## Ti₄ON(100) surface (space group I4₁md)
r²SCAN results
surface energy: 2.34 J/m²

## LiNbO2 (space group P63/mmc), neutral Nb vacancy
r²SCAN results
change of the net moment by a vacancy: 1 μB

## CuAsSe (space group Pbcn), silver dopant on a selenium site
the study of a defect in HSE06 (with r2SCAN's lattice and size correction) results
defect's donor level by HSE06, below the conduction-band bottom: 0.09 eV
defect's acceptor level by HSE06, above the valence-band top: 0.56 eV
defect's deepest level by HSE06, from the nearer band edge: 0.09 eV

## Cu₂InAlSeS₃ (space group P1)
HSE results
volume: 20.8 Å³ per atom

## V₃Si₂O₈(111) surface (space group Cmce)
r²SCAN results
surface energy: 1.65 J/m²

## Ti₃Mn₂Au (space group P4/mmm)
r²SCAN results
volume: 15.4 Å³ per atom

## Zn3P2S8 (space group P-4n2)
r2SCAN+rVV10 results
energy of formation: -0.58 eV per atom

## CdZnTe₂ (space group I-42d)
r2SCANh results
volume: 31.6 Å³ per atom